Crystal & Space group & Case & Functional & Remark & Result \\
\hline
ordered Hf₀.₅Zr₀.₅O₂ & Pc & hafnium-site rhodium, overall spin moment 1 μB when the defect charge is 0, 0 μB when it is -1 & r²SCAN & - & configuration coordinate displacement ΔQ for the 0/-1 transition 1.74 amu^½ Å; largest shift in atomic position between the relaxed 0 and -1 charge states 0.14 Å \\
monoclinic hafnium oxide & P2₁/c & nitrogen-titanium pair (Nᵢ–Ti_Hf), total magnetic moment 0 μB for q = -1 and 1 μB for q = -2, metastable configuration at q = -1 & HSE & one charge is never the lowest (negative U) & configuration coordinate displacement ΔQ for the -1/-2 transition 1.61 amu^½ Å; largest shift in atomic position between the relaxed -1 and -2 charge states 0.12 Å \\
diamond cubic Si & Fd-3m & Pt on Si's site next to interstitial F, net spin 1 μB at charge 0 and 0 μB at charge -1, in a metastable form at charge 0 & DD-r²SCAN & - & configuration coordinate displacement ΔQ for the 0/-1 transition 1.87 amu^½ Å; largest shift in atomic position between the relaxed 0 and -1 charge states 0.10 Å \\
β-gallium oxide & - & gallium-site lead, Ga site type: 6 × O at mean 2.00 Å, spin polarization 1 μB at q = 0 and 0 μB at q = -1 & HISS & one charge is never the lowest (negative U) & configuration coordinate displacement ΔQ for the 0/-1 transition 2.29 amu^½ Å; largest shift in atomic position between the relaxed 0 and -1 charge states 0.20 Å \\